First-principles data

According to WC, YSc2Ga2N5 [R-3m, No. 166] (lattice fixed to that of YSc2In2N5) has a calculated band gap of 1.0 eV.

According to DFT (r2SCAN), ordered Sn0.375Ge0.625 [P3m1, No. 156] has a calculated band gap of 0.0 eV.

According to PW91, ordered Zr0.5Hf0.5Se2 [P-4m2, No. 115] has a calculated band gap of 0.3 eV.

At the DFT-PBEsol level, a sheet of PbBi2Te4 shows a calculated band gap of 1.0 eV.

In experiments on ZnGeN2 (Pna21), the band gap is 3.2 eV. At the PBE0@PBE level, zinc germanium dinitride [R-3m, No. 166] shows a calculated band gap of 2.4 eV.

At the optB88-vdW level, PdPt2NiSi4 [Pm, No. 6] ([001], [100] shear strain component = +1.5%) shows a calculated band gap of 0.0 eV.

According to hybrid DFT (HSE06), Pb2TiSnO6 [Pmm2, No. 25] has a calculated band gap of 3.4 eV.

At the SCAN level, ordered Ta0.5Nb0.5Ru3 [P4/mmm, No. 123] ([100] axis strained uniaxially by +0.75%) shows a calculated band gap of 0.0 eV.

At the WC level, IrCo3 [P-6m2, No. 187] (-2% isotropic strain within the (0001) plane) shows a calculated band gap of 0.0 eV.

At the r²SCAN+D3(BJ) level, ZnGeCl6 [R-3, No. 148] shows a calculated band gap of 1.7 eV.

At the LAK level, zinc metasilicate [C2/m, No. 12] shows a calculated band gap of 3.5 eV.

At the DFT (r2SCAN) level, In3Ga2Al3P8 [Cm] (-0.75% biaxial strain in the (001) plane) shows a calculated band gap of 1.6 eV.